Computed values

HSE06-D3(BJ)//r²SCAN+rVV10 run on a-InGaZnO4 with a surface OH coverage of 6.9 per nm², reaction [C4H9S]* + HfCl4 → Cl* + [C4H9S]HfCl3 at a full inhibitor layer of butanethiol (bound by BuSH + OH* → C4H9S* + H2O; 5.2 per nm²), less one molecule per cell,, 1.16 nm² cell (remark: not checked against measurements; in the adsorbed product the ligand only bridges to the surface; one patch of a glass that a learned potential made; the slab has a lower form) finished: energy of the adsorbed products relative to the separated reactants = -0.83 eV
PBE0-D3(BJ)//ωB97X-D3(BJ) run on gas-phase dissociative ionization e⁻ + Si(NH2)(NMe2)2 → Si(NMe2)2⁺ + NH2 + 2 e⁻ (remark: not checked against measurements) finished: thermochemical threshold E_th(0 K) = 9.92 eV